DFT results

At the GGA-PBEsol level, W2NiPt (space group Pmmm) shows a lowest optical-branch frequency at the BZ center (negative for an imaginary mode) of 88.50 1/cm.
According to GGA-PBEsol, aluminum diboride (space group No. 191) (on the lattice of MgB2) has an electronic density of states near the Fermi level (within about 0.2 eV) of 0.145 states/eV per atom.
According to HSE06+D3, CdSn3O4 (space group No. 107) (at 8 GPa) has a lattice constant a of 5.240 Å, a lattice parameter c of 8.587 Å, a ρ_calc of 7.501 g/cm3, an average distance from each atom to its closest neighbor of 2.148 Å, a shortest Cd–X distance (X in the first shell) of 2.251 Å and a maximum first-shell Cd–neighbour separation r_max of 2.251 Å.
According to GGA-PBEsol, NiAl2 (space group No. 12) has an electronic density of states near the Fermi level (within about 0.2 eV) of 0.420 states/eV per atom.
At the r2SCANh level, AgTlTe2 (space group No. 122) (remark: doubtful: the k-mesh, or the interpolation on it, may be too coarse) shows a computed direct band gap of 0.171 eV.
According to GGA-PBEsol, CaGeSe2O8 (space group No. 166) has a V/N of 13.6 A^3/atom.
According to PET-MAD-S 1.6 (machine-learned potential), Mg2Ge2P3As (space group No. 38) (P1 order with 50% unlike pairs) has an E_form of -0.28 eV/atom.
According to PBEsol+DMFT, Al2Co (space group No. 141) has a maximum dynamically screened moment of a d shell in the paramagnetic state of 0.160 μ_B, a largest instantaneous d-shell magnetic moment of 1.315 μ_B and a mass enhancement factor of 1.291.
At the DFT-LDA level, HfTa3C3Si (space group No. 160) shows an electronic density of states near the Fermi level (within about 0.2 eV) of 0.466 states/eV per atom.
According to DFT-LDA, Co2VSi2 (space group No. 139) has an electronic density of states near the Fermi level (within about 0.2 eV) of 0.710 states/eV per atom, a Voigt–Reuss–Hill shear modulus of 84.48 GPa, a Young's modulus (Voigt–Reuss–Hill average) of 223.9 GPa, an elastic stiffness constant C11 of 301.3 GPa, an elastic stiffness constant C12 of 157.6 GPa and an elastic stiffness constant C13 of 159.6 GPa.
At the PBEsol+DMFT level, CrPt4Ni3 (space group No. 139) shows a maximum dynamically screened moment of a d shell in the paramagnetic state of 2.652 μ_B and a largest instantaneous d-shell magnetic moment of 3.123 μ_B.
According to r²SCAN, WHf2VO8 (space group No. 10) (on the lattice of WTi2VO8) has a magnetic moment of 0.17 μB/atom.